C5H10CdN4O4S2 (P212121, orthorhombic) was studied in HSE06+D3(BJ), where its theoretical bandgap energy equals 5.26 eV.
Within rev-vdW-DF2, SnGeTe3 (P-31m, trigonal) is found to have a theoretical bandgap energy of 0.00 eV.
Within r²SCAN, anti-CdI2-type Ta2C ((11-20) in-plane biaxial strain of +1.5%) is found to have a theoretical bandgap energy of 0.00 eV. In experiments on unstrained Ta2C (P-3m1), the band gap is 0 eV (a metal, no gap).
Within PBEsol, Cu2Te2Se (C2/m) (on the lattice of Ag2Te2Se) is found to have a theoretical bandgap energy of 0.00 eV.
Within MGGAC, AuNCO (Pm) is found to have a theoretical bandgap energy of 0.99 eV.
NbRu2Pt (P4/mmm, tetragonal) was studied in HSE06, where its theoretical bandgap energy equals 0.00 eV.
UBiTe (P4/nmm, tetragonal) ((001) in-plane biaxial strain of +1%) was studied in mBEEF, where its theoretical bandgap energy equals 0.00 eV.
Within AM05, MgCuZn2Se4 (I-42m, tetragonal) (uniaxial strain ε = +2% along [100]) is found to have a theoretical bandgap energy of 0.00 eV.
Mg2ZnAl (P21/m, monoclinic) (P21/m ordering, 0% unlike pairs) was studied in LDA, where its theoretical bandgap energy equals 0.00 eV.
WOBr2I2 (P-1, triclinic) (P-1 ordering, 57% unlike pairs) was studied in rev-vdW-DF2, where its theoretical bandgap energy equals 0.27 eV.
Nb6MoCo (Pmmm) was studied in LDA, where its theoretical bandgap energy equals 0.00 eV.
C2F3N (P21/c) (at 1.5 GPa) was studied in B3LYP+SOC, where its theoretical bandgap energy equals 8.82 eV.